Relaxed structures from a DFT study of an O vacancy near the interface of amorphous SiO2 on β-Ga2O3(010)

They can include metastable forms and reference structures, such as a clean host or a free molecule. Learned potentials proposed many of the starting structures, and made any amorphous part.

A periodic cell (Ga128O351Si80, charge +1, net moment 1 μB), relaxed in HSE06:
559
Lattice="9.5114 11.2917 0 -14.9839 11.2917 0 0 0 24.9266" pbc="T T T"
O -1.524 14.394 0.127
O 1.217 3.091 0.163
O -3.494 5.138 0.354
O -6.234 16.434 0.357
O -2.306 2.739 0.452
Ga -5.522 5.098 0.526
Ga -2.479 6.746 0.483
O -4.643 10.506 0.531
O 7.618 10.503 0.528
O -5.048 14.036 0.451
Ga -8.262 16.392 0.532
Ga -5.204 18.034 0.472
Ga 0.22 4.546 0.584
Ga -2.521 15.831 0.579
Ga -10.861 12.188 0.67
Ga 1.374 12.204 0.675
O -7.645 7.037 0.783
O 4.601 7.037 0.793
O -3.85 8.081 0.783
O -8.241 9.62 0.81
O 4.004 9.614 0.811
O -8.874 12.655 0.84
O 3.38 12.652 0.826
O -9.736 15.471 0.794
O 2.518 15.467 0.787
O -6.579 19.369 0.775
O 1.129 6.098 0.9
O -1.606 17.384 0.895
O 0.519 8.784 0.979
Ga -6.666 10.403 1
Ga 5.579 10.398 0.986
Ga -14.392 11.222 1.008
Ga -2.153 11.231 1.014
O -12.753 11.956 1.022
O -0.516 11.964 1.028
O -2.233 20.069 0.97
Ga 2.886 6.413 1.224
Ga 0.154 17.698 1.213
O -4.243 18.111 2.05
O -1.51 6.816 2.055
O -0.712 4.132 2.182
Ga 0.407 7.455 2.212
Ga -9.328 9.543 2.227
Ga 2.908 9.552 2.225
O -2.242 9.806 2.196
O -3.456 15.432 2.179
Ga -2.322 18.735 2.204
O -4.973 21.088 2.182
O 0.026 1.179 2.331
O -5.322 5.902 2.277
O -2.73 12.481 2.32
Ga -10.527 15.131 2.32
Ga 1.722 15.127 2.311
O -8.065 17.195 2.284
Ga -2.494 3.417 2.395
Ga -6.582 7.221 2.393
Ga 5.661 7.224 2.402
O -5.914 8.948 2.374
O 6.341 8.947 2.375
O -10.45 10.952 2.358
O 1.794 10.961 2.362
Ga -7.902 12.843 2.425
Ga 4.356 12.841 2.406
Ga -13.095 13.097 2.434
O -11.203 13.421 2.399
O 1.046 13.421 2.378
O -7.151 14.526 2.398
O 5.107 14.525 2.39
Ga -5.233 14.707 2.395
O 3.157 5.141 2.519
O -9.811 7.72 2.495
O 2.435 7.722 2.506
Ga -3.983 9.093 2.492
O -6.643 11.499 2.526
O 5.625 11.499 2.506
Ga -0.847 13.067 2.478
O 0.433 16.439 2.513
Ga -6.718 20.381 2.48
Ga 0.282 4.314 3.746
O -2.997 4.83 3.742
Ga -2.37 6.579 3.704
Ga -1.086 9.945 3.71
Ga -2.456 15.603 3.743
O -5.74 16.125 3.739
Ga -5.101 17.866 3.698
Ga -3.819 21.213 3.683
Ga -1.002 0.907 3.796
O -2.21 2.273 3.835
Ga -5.009 4.586 3.755
O 0.869 6.064 3.844
O 0.028 8.507 3.784
O 3.962 9.646 3.838
Ga -3.747 12.191 3.79
O -4.957 13.565 3.833
Ga -7.744 15.88 3.76
O -1.863 17.355 3.842
O -2.695 19.796 3.779
O 1.525 2.963 3.861
O 4.726 6.937 3.931
O -7.516 6.952 3.924
O -3.641 7.9 3.858
O -8.306 9.663 3.853
Ga 5.777 10.227 3.936
O -4.427 10.45 3.876
O 7.837 10.458 3.877
O -12.692 11.678 3.878
O -0.458 11.698 3.898
Ga -10.674 11.966 3.878
Ga 1.57 11.981 3.886
O 3.385 12.612 3.928
O -1.205 14.272 3.852
O -9.572 15.294 3.904
O 2.681 15.294 3.894
O -6.365 19.197 3.851
Ga 2.866 6.344 4.01
Ga -6.474 10.219 3.95
O -8.886 12.629 3.952
Ga 0.143 17.637 4.005
O -0.685 4.047 5.29
O -5.229 5.711 5.343
O -1.458 6.728 5.297
Ga 0.362 7.362 5.346
O -2.05 9.72 5.303
O -2.781 12.389 5.349
Ga -13.185 12.915 5.282
O -3.431 15.353 5.287
O -7.968 17.002 5.348
O -4.194 18.036 5.294
Ga -2.363 18.642 5.342
O -4.788 21.042 5.283
O -0.029 1.149 5.38
Ga -2.527 3.451 5.353
Ga -6.466 7.059 5.435
Ga 5.781 7.061 5.437
O -9.899 7.645 5.411
O 2.352 7.636 5.413
O -5.902 8.848 5.381
O 6.354 8.847 5.376
Ga -3.889 9.111 5.386
Ga -9.292 9.416 5.369
Ga 2.978 9.399 5.357
O -10.524 10.791 5.437
O 1.743 10.75 5.401
Ga 4.397 12.749 5.442
Ga -0.949 13.003 5.352
O -11.297 13.328 5.449
O 1.031 13.283 5.384
O -7.225 14.491 5.359
O 5.026 14.491 5.352
Ga -5.259 14.739 5.356
Ga 1.663 15.048 5.42
Ga -10.583 15.072 5.431
Ga -6.63 20.403 5.374
O 3.129 5.108 5.463
O -6.658 11.362 5.465
O 5.599 11.362 5.454
Ga -7.849 12.75 5.46
O 0.425 16.416 5.451
O -2.277 2.195 6.811
Ga 0.395 4.217 6.77
O -3.01 4.723 6.815
Ga -2.464 6.502 6.827
O -3.661 7.893 6.836
O -5.007 13.494 6.815
O -1.191 14.171 6.834
Ga -2.41 15.533 6.801
O -5.755 16.02 6.814
Ga -5.204 17.791 6.821
O -6.387 19.196 6.827
Ga -3.807 21.148 6.834
Ga -1.053 0.859 6.883
Ga -5.02 4.49 6.855
O 0.9 5.999 6.884
O 0.115 8.471 6.906
O 3.953 9.548 6.917
O -8.308 9.568 6.921
Ga -1.056 9.873 6.854
Ga -6.444 10.121 6.919
Ga 5.799 10.123 6.909
O -4.412 10.397 6.884
O 7.843 10.404 6.878
O -0.441 11.648 6.898
O -12.749 11.694 6.903
Ga 1.534 11.907 6.925
Ga -3.781 12.147 6.864
O 3.352 12.494 6.931
Ga -7.754 15.781 6.861
O -1.836 17.291 6.886
O -2.614 19.777 6.898
Ga 2.911 6.283 6.98
O 4.78 6.846 6.959
O -7.462 6.861 6.963
Ga -10.71 11.954 6.976
O -8.899 12.507 6.953
O -9.605 15.205 6.983
O 2.643 15.21 6.973
Ga 0.189 17.562 6.976
Ga -2.492 3.334 8.304
O -0.613 3.894 8.268
Ga -3.905 9.075 8.344
Ga -0.953 12.967 8.293
O -7.24 14.366 8.334
O 5.012 14.372 8.32
Ga -5.233 14.613 8.322
O -3.406 15.248 8.309
Ga -6.659 20.367 8.335
O -0.011 0.991 8.4
O -5.141 5.673 8.379
O -1.49 6.607 8.388
Ga 0.348 7.221 8.427
O -9.906 7.579 8.419
O 2.344 7.577 8.421
O -5.92 8.812 8.4
O 6.327 8.808 8.392
O -2.052 9.623 8.389
O -6.689 11.324 8.429
O 5.566 11.323 8.418
O -2.751 12.27 8.383
O -11.274 13.27 8.431
O -7.88 16.966 8.383
O -4.232 17.93 8.383
Ga -2.379 18.509 8.419
O -4.798 20.938 8.376
O 3.126 5.048 8.451
Ga -6.418 6.996 8.501
Ga 5.821 6.992 8.496
Ga -9.309 9.343 8.451
Ga 2.943 9.344 8.453
O -10.533 10.73 8.53
O 1.729 10.726 8.485
Ga -13.138 12.687 8.525
Ga -7.937 12.659 8.509
Ga 4.315 12.662 8.482
O 1.023 13.27 8.471
O 0.415 16.362 8.461
Ga -10.554 15.045 8.61
Ga 1.71 15.057 8.603
O -2.902 4.555 9.735
O -5.658 15.847 9.746
O -2.143 2.1 9.82
O 1.446 2.696 9.833
Ga 0.313 4.14 9.818
O -3.723 7.793 9.76
O -4.88 13.38 9.83
O -1.3 14.032 9.815
Ga -2.451 15.448 9.843
O -6.451 19.094 9.751
Ga -4.873 4.353 9.863
O 0.899 5.865 9.912
Ga -2.528 6.381 9.891
Ga -6.445 10.129 9.861
Ga 5.779 10.128 9.856
O -4.433 10.349 9.866
O 7.814 10.349 9.862
Ga -3.709 12.022 9.938
Ga -7.616 15.644 9.87
O -1.838 17.169 9.925
Ga -5.274 17.663 9.879
Ga 2.881 6.268 9.967
O -7.46 6.871 9.991
O 4.776 6.854 9.98
O -0.078 8.193 10.022
O -8.309 9.598 9.969
O 3.932 9.586 9.977
Ga -1.077 9.688 9.95
O -12.725 11.424 9.986
O -0.46 11.459 9.976
Ga 1.465 11.968 9.975
Ga 8.511 12.025 9.956
O -8.969 12.481 10.04
O 3.286 12.484 10.006
Ga 0.161 17.557 9.968
O -2.8 19.487 10.013
Ga -3.858 20.925 9.951
O -9.461 15.384 10.062
O 2.793 15.4 10.061
Ga -10.728 11.808 10.16
O -7.11 14.383 11.225
O 5.137 14.376 11.207
Ga -2.507 3.2 11.29
O 3.49 5.021 11.322
O -9.866 7.537 11.316
O 2.378 7.533 11.318
Ga -4.118 8.74 11.301
Ga -0.968 12.905 11.267
Ga -5.242 14.47 11.303
O 0.758 16.33 11.333
Ga -6.876 20.016 11.295
O -0.614 3.794 11.409
Ga -6.934 5.727 11.356
O -5.004 5.7 11.378
O -2.348 9.575 11.388
Ga -13.241 12.932 11.356
O -11.399 13.119 11.436
O 0.868 13.149 11.409
O -3.378 15.102 11.427
Ga -9.68 17.022 11.356
O -7.748 16.998 11.379
O -5.095 20.85 11.4
O 6.299 9.148 11.485
O -5.94 9.156 11.505
O -6.821 11.409 11.49
O 5.42 11.404 11.477
O 0.051 0.793 11.609
Ga 0.583 7.15 11.647
Ga -9.148 9.164 11.568
Ga 3.062 9.187 11.586
O -2.676 12.099 11.592
Ga -7.974 12.85 11.579
Ga 4.255 12.845 11.556
Ga -2.145 18.416 11.635
O -2.395 6.131 11.693
O -10.624 10.395 11.747
O -5.135 17.457 11.685
O 1.61 10.353 11.822
Ga -11.508 14.782 12.198
Ga 0.717 14.787 12.193
Si -3.831 6.223 12.472
Si -2.256 10.756 12.495
O -1.092 14.436 12.542
Si -6.569 17.52 12.47
Si -4.995 22.031 12.505
O 1.658 3.155 12.571
Si -6.682 10.171 12.578
Si 5.563 10.165 12.565
O -0.067 8.486 12.71
O -2.763 19.802 12.667
Si 0.301 4.126 12.772
O 0.599 5.67 12.755
O -4.108 7.754 12.821
O -12.952 11.065 12.838
Si -2.433 15.405 12.778
O -2.141 16.955 12.765
O -6.861 19.047 12.825
O -2.417 2.322 12.88
O -0.714 11.056 12.867
O -5.159 13.601 12.899
O 4.163 9.548 12.974
O -8.097 9.563 12.972
Si 0.531 9.929 12.987
Si -11.696 9.953 12.953
O -9.072 12.847 12.988
O 3.183 12.848 12.982
O 5.078 6.245 13.11
O -7.154 6.252 13.111
O -3.22 10.433 13.701
O -10.374 15.038 13.731
O 1.871 15.042 13.721
O -5.917 21.712 13.74
O -3.754 5.285 13.774
O -5.815 10.645 13.824
O 6.466 10.639 13.787
O -6.478 16.575 13.767
O -0.383 3.466 14.068
O -3.114 14.748 14.077
Si -9.236 13.833 14.207
Si 3.004 13.832 14.197
Si -1.719 2.565 14.294
Si -4.452 13.851 14.308
Si -10.433 16.685 14.328
Si 1.821 16.685 14.319
O -11.17 9.993 14.475
O 1.034 9.97 14.52
O -7.886 14.568 14.582
O 4.352 14.566 14.586
Si -4.461 10.874 14.663
Si 7.794 10.873 14.661
O 3.007 5.529 14.811
O 0.274 16.831 14.795
O -1.444 1.126 15.005
Si -3.954 4.261 14.997
O -4.184 12.415 15.025
Si -6.682 15.558 14.996
O -2.646 3.402 15.306
O -5.376 14.7 15.314
O 2.345 13.1 15.445
O -9.887 13.097 15.457
O -6.711 5.453 15.569
O 1.285 7.482 15.599
O -9.444 16.748 15.57
O -1.439 18.796 15.567
Si -10.997 9.12 15.834
Si 1.229 9.098 15.864
O -4.561 9.93 15.948
O 7.667 9.94 15.95
Si 2.326 6.319 16.073
Si -0.408 17.625 16.052
O -4.304 5.001 16.377
O -5.194 7.418 16.433
O -7.038 16.303 16.371
O -7.934 18.717 16.437
O -7.075 9.24 16.547
O 2.637 9.544 16.509
O -9.592 9.562 16.485
O 5.157 9.235 16.554
Si -5.61 5.894 16.666
O -8.662 7.112 16.724
O 3.585 7.099 16.739
Si -8.345 17.191 16.668
Si -5.514 8.944 16.797
Si 6.719 8.95 16.8
O -12.123 9.483 16.937
O 0.111 9.458 16.974
Si -10.334 13.295 16.983
Si 1.907 13.292 16.974
O 1.636 5.257 17.108
O -11.856 12.777 17.058
O 0.388 12.765 17.062
O -1.106 16.57 17.089
Si -8.44 8.662 17.154
Si 3.797 8.652 17.168
O -10.255 14.854 17.414
O 1.983 14.851 17.411
O -9.388 12.464 17.993
O 2.863 12.464 17.979
O -6.134 5.595 18.169
O -8.865 16.888 18.172
O 0.822 1.871 18.3
O -1.914 13.152 18.311
O -1.701 2.125 18.383
O -5.311 9.125 18.368
O 6.928 9.137 18.369
O -4.437 13.402 18.386
Si -12.278 9.671 18.544
O -3.446 10.941 18.482
O 8.796 10.955 18.47
Si -12.642 12.679 18.464
Si -0.393 12.672 18.471
O -6.986 13.281 18.532
O 5.263 13.278 18.533
Si -0.036 9.663 18.575
Si -1.629 16.756 18.637
Si 1.104 5.457 18.652
Si -9.692 15.622 18.741
Si 2.552 15.619 18.735
O -3.238 16.667 18.744
O -0.504 5.373 18.753
O -8.545 8.643 18.772
O 3.698 8.633 18.787
Si -0.497 1.206 18.917
O -12.711 11.159 18.945
Si -3.232 12.485 18.925
O 1.612 6.945 18.967
O -1.196 8.653 19.029
O -0.457 11.157 18.967
O -1.121 18.244 18.958
O -3.918 19.944 19.001
Si -2.961 2.659 19.231
Si -8.444 13.028 19.185
Si 3.801 13.025 19.176
Si -5.695 13.948 19.229
O -2.833 4.262 19.341
O -5.562 15.55 19.332
O -10.927 9.436 19.397
O 1.314 9.425 19.429
Si -4.409 9.968 19.368
Si 7.842 9.978 19.36
O -11.867 13.609 19.523
O 0.383 13.611 19.521
Si -9.885 8.22 19.589
Si 2.359 8.21 19.605
O -8.878 14.534 19.616
O 3.367 14.53 19.609
O -10.871 16.084 19.731
O 1.377 16.086 19.73
O 1.625 4.426 19.797
O -1.109 15.722 19.778
Si -1.672 5.254 19.868
Si -4.406 16.547 19.858
O -2.407 6.65 20.125
O -5.139 17.946 20.102
Si -2.136 8.218 20.246
O -3.556 8.941 20.242
Si -4.86 19.513 20.222
O -6.277 20.241 20.219
Si 3.004 3.739 20.299
Si 0.266 15.033 20.294
O -5.322 10.834 20.374
O 6.937 10.836 20.379
O -8.52 12.014 20.427
O 3.718 12.009 20.416
O -0.555 1.165 20.552
O -3.298 12.446 20.561
O -5.686 13.406 20.755
O 6.564 13.406 20.756
O 2.666 7.841 21.129
O -9.582 7.857 21.114
Si -4.788 12.136 21.201
Si 7.471 12.142 21.199
O -0.984 4.837 21.291
O -3.729 16.136 21.288
O -1.443 8.627 21.643
O -4.174 19.917 21.625
Si 3.017 11.68 21.843
O -10.739 12.222 21.839
O 1.503 12.225 21.834
Si -9.222 11.68 21.851
O -11.761 14.687 21.865
O 0.477 14.692 21.86
O -9.008 10.117 22.181
O 3.232 10.116 22.174
Si -9.377 8.588 22.532
Si 2.867 8.59 22.538
O -4.899 11.882 22.742
O 7.374 11.89 22.741
Si -1.128 4.217 22.756
Si -11.543 13.3 22.769
Si 0.694 13.303 22.763
O -2.995 14.164 22.849
Si -3.879 15.509 22.751
O -0.233 2.878 22.862
O -2.708 3.837 22.954
O -8.438 12.523 22.982
O 3.809 12.522 22.968
O -13.064 12.74 22.985
O -0.828 12.741 22.968
O -5.462 15.136 22.95
O -8.159 7.735 23.231
O 4.087 7.742 23.242
Si -1.879 8.73 23.176
Si -4.615 20.018 23.159
O -10.712 8.431 23.432
O 1.533 8.439 23.438
O -3.418 9.321 23.375
O -6.155 20.608 23.362
O -1.914 7.28 23.829
Si -1.975 13.402 23.848
O -4.649 18.571 23.815
Si 0.774 2.11 23.865
O -0.852 9.71 23.943
O -3.587 20.998 23.927
O -5.874 6.252 24.044
O -0.831 5.023 24.126
O -3.584 16.311 24.126
O -8.615 17.548 24.052
Si -6.945 7.421 24.216
Si 5.299 7.426 24.226
O -10.904 13.496 24.208
O 1.333 13.501 24.201
O -6.013 8.794 24.281
O 6.234 8.798 24.29
Si -7.967 12.886 24.435
Si 4.283 12.88 24.421
O -7.487 14.462 24.41
O 4.769 14.454 24.4
O -0.143 0.887 24.525
Si -3.23 3.742 24.451
Si -11.54 9.428 24.456
Si 0.71 9.439 24.464
O -10.699 10.764 24.47
O 1.546 10.777 24.475
O -2.887 12.177 24.517
Ga -4.782 12.26 24.469
Ga 7.47 12.257 24.47
Si -5.972 15.04 24.452
Si -4.446 9.109 24.571
Si -7.176 20.399 24.566
O -6.644 11.973 24.795
O 5.607 11.962 24.776
